ZrCs2Te3 (No. 63) by r²SCAN+rVV10 → C11 21.1 GPa, C12 12.1 GPa, C13 7.9 GPa, C22 37.4 GPa, C23 11.8 GPa, C33 40.8 GPa